crystal & space group & case & method & remark & result \\
\hline
MnP-type NiSi & #62 & - & DFT (PBE) & - & DOS near E$_F$ (about ±0.4 eV) 0.266 states/eV per atom \\
Co$_7$Cu$_3$ & #38 & Ni$_{Co}$ center (site 6 of 7), 7.14% Ni doping & DFT (LDA) & - & DOS near E$_F$ (about ±0.4 eV) 1.024 states/eV per atom; spin polarisation of the electronic states near the Fermi level -50.11 %; net spin magnetisation per cell 20.12 μ_B; highest spin moment of any atom 1.527 μ_B \\
C15 TiCo$_2$ & - & Mn$_{Ti}$ center, sublattice concentration 1/8 & TPSS & doubtful: the average over energy may be far from the value at the Fermi level itself, and can even change the other way & DOS near E$_F$ (about ±0.4 eV) 1.327 states/eV per atom \\
TaNb$_2$N$_3$ & #187 & Mo$_{Ta}$ center, sublattice concentration 1/4 & DFT (PBEsol) & - & DOS near E$_F$ (about ±0.4 eV) 0.107 states/eV per atom \\
Zr$_6$FeS$_2$ & #189 & - & LAK & - & DOS near E$_F$ (about ±0.4 eV) 0.737 states/eV per atom \\
ThCoSn & #189 & In$_{Sn}$ center, sublattice concentration 1/9 & DFT (LDA) & - & DOS near E$_F$ (about ±0.4 eV) 0.548 states/eV per atom \\
ScHf$_5$ & #189 & Zr$_{Sc}$ center, sublattice concentration 1/6 & DFT (PBEsol) & - & DOS near E$_F$ (about ±0.4 eV) 0.837 states/eV per atom \\
Si$_2$CGe & #156 & Ga$_{Si}$ center (next to 1 Ge and 3 Si), 25% Ga doping & DFT (PBE) & - & DOS near E$_F$ (about ±0.4 eV) 0.184 states/eV per atom \\
ZrTaC$_2$ & #166 & Va$_{Zr}$[0] center, 28-site supercell & DFT (PBE) & - & DOS near E$_F$ (about ±0.4 eV) 0.224 states/eV per atom \\
MgScGe2 & Amm2 & Na substituting for Sc, 14.3% Na & DFT (PBE) & - & DOS near E$_F$ (about ±0.4 eV) 0.443 states/eV per atom \\
Hf2Ti2P3 & R3 & neutral Hf vacancy (next to 6 P and 3 Ti), 28-atom cell & DFT (PBE) & - & DOS near E$_F$ (about ±0.4 eV) 0.582 states/eV per atom \\
ordered WSi$_{1.5}$Ge$_{0.5}$ & #38 & Va$_{Ge}$[0] center, 36-site supercell & DFT (LDA) & - & DOS near E$_F$ (about ±0.4 eV) 0.309 states/eV per atom \\
La$_4$BiSb & #107 & Sn$_{Sb}$ center, sublattice concentration 1/5 & DFT (PBEsol) & - & DOS near E$_F$ (about ±0.4 eV) 1.220 states/eV per atom \\
A15 Mo3Os & Pm-3n & Au substituting for Os, 1 in 8 & DFT (LDA) & - & DOS near E$_F$ (about ±0.4 eV) 0.967 states/eV per atom \\
MnFeCo$_2$Ni$_4$ & #25 & Cu$_{Co}$ center (next to 2 Co, 2 Fe, 2 Mn and 6 Ni), 25% Cu doping & DFT (PBEsol) & - & DOS near E$_F$ (about ±0.4 eV) 0.957 states/eV per atom; spin polarisation of the electronic states near the Fermi level -15.95 %; net spin magnetisation per cell 20.3 μ_B; highest spin moment of any atom 3.000 μ_B \\
AgSnSe$_2$ & #166 & Va$_{Sn}$[0] center, 28-site supercell & DFT (PBEsol) & - & DOS near E$_F$ (about ±0.4 eV) 0.371 states/eV per atom \\
IrCuAl$_4$ & #97 & O$_{i}$[0] center, 24-site supercell & DFT (PBEsol) & - & DOS near E$_F$ (about ±0.4 eV) 0.357 states/eV per atom \\
ZrTaAlC & #187 & Hf$_{Zr}$ center, 12.5% Hf doping & DFT (PBEsol) & - & DOS near E$_F$ (about ±0.4 eV) 0.354 states/eV per atom \\
TaNbCN & #160 & - & DFT (PBE) & - & DOS near E$_F$ (about ±0.4 eV) 0.300 states/eV per atom \\
breithauptite (NiSb) & P63/mmc & (11-20) surface, 3.9 Å film & r2SCAN+rVV10 & - & DOS near E$_F$ (about ±0.4 eV) 0.480 states/eV per atom \\
CuSb2AlTe5 & P3m1 & neutral Sb vacancy (site 1 of 2), 36-atom cell & PBE+D3(BJ) & doubtful: the average over energy may be far from the value at the Fermi level itself, and can even change the other way & DOS near E$_F$ (about ±0.4 eV) 0.382 states/eV per atom \\
PtGe$_2$ & #58 & Pt$_{Ge}$[0] center, 24-site supercell & SCAN & - & DOS near E$_F$ (about ±0.4 eV) 0.393 states/eV per atom \\
Ag$_4$Cu$_4$Zn$_3$Cd & #25 & - & optB88-vdW & - & DOS near E$_F$ (about ±0.4 eV) 0.328 states/eV per atom \\
MgCu$_2$ZrC$_2$ & #123 & N$_{C}$ center, 25% N doping & DFT (LDA) & - & DOS near E$_F$ (about ±0.4 eV) 0.385 states/eV per atom \\